Simulation summary

Calculations on the hydrogen-vacancy pair (H$_\text{i}$–V$_\text{C}$) in β-SiC (3C polytype, charge +1, Cs but nearly C2v symmetry, atom: the defect's H, with 2 Si as neighbours) with r2SCAN meta-GGA yield a bond angle Si-H-Si of 162 degrees.